- tetragonal FeTiK2O6 in P4mm, no. 99, lead on the titanium site, 1/4 substitution: PBEsol density of electronic states g(E) within roughly 0.4 eV on either side of the Fermi level 0.325 states/eV per atom, spin polarization near the Fermi level 19.57 %, total spin magnetic moment of the cell 10.05 μB, largest local spin magnetic moment μ_spin 1.937 μB